At the PBEsol ΔSCF on r2SCAN+rVV10 geometries level, a C atom (in C2H6N; bonded to 3 H and N; one of 2 alike) of reacted ZrCp(NMe2)3 (split into C9H17N2Zr (on O) and C2H6N (on Si)) on dried non-crystalline SiO<sub>2</sub> with strained, surface-exposed Si and free OH at an areal density of 1.4 nm⁻² (coverage 0.69 per nm²) (remark: not checked against measurements; one small patch, and a learned potential made the glass; the surface is metastable, as it has a lower form; other products may be lower) shows a core-level C 1s binding-energy shift (relative to C bonded to 3 H and N in gaseous ZrCp(NMe2)3) of 0.27 eV.

At the RPBE ΔSCF on r2SCAN+rVV10 geometries level, a C atom (bonded to 3 H and Si; one of 3 alike) of intact adsorbed SiMe3(NMe2) on clean Ru(0001) (coverage 0.99 per nm²) (remark: not checked against measurements; the hole is probably overscreened in this small cell; a charge-transfer final state, so the main line may lie higher) shows a core-level C 1s binding-energy shift (relative to C bonded to 3 H and Si in gaseous SiMe3(NMe2), after adding the adsorbate-free surface's work function) of 0.30 eV.

According to PBEsol ΔSCF on r2SCAN+rVV10 geometries, a C atom (in C3H9Si; bonded to 3 H and Si, and to Al of the surface) of reacted SiMe4 (split into C3H9Si (on Al and N) and CH3 (on Al)) on clean (10-10) surface of AlN (coverage 1.08 per nm²) (remark: not checked against measurements; other products may be lower) has a core-level C 1s binding-energy shift (relative to C bonded to 3 H and Si in gaseous SiMe4) of 0.04 eV.

According to HSE06 ΔSCF on r2SCAN+rVV10 geometries, a C atom (bonded to 3 H and N; C-N 1.45 Å; one of 7 alike) of intact adsorbed Zr(NMe2)4 on amorphous Si<sub>3</sub>N<sub>4</sub> bearing 4.3 NH<sub>2</sub> groups and 4.3 NH groups per square nanometer (coverage 0.86 per nm²) (remark: not checked against measurements; one small patch, and a learned potential made the glass; the surface is metastable, as it has a lower form; partly dissociated, with a bond stretched by over 18%; a bond of the surface opens) has a core-level C 1s binding-energy shift (relative to C bonded to 3 H and N in gaseous Zr(NMe2)4) of -0.68 eV.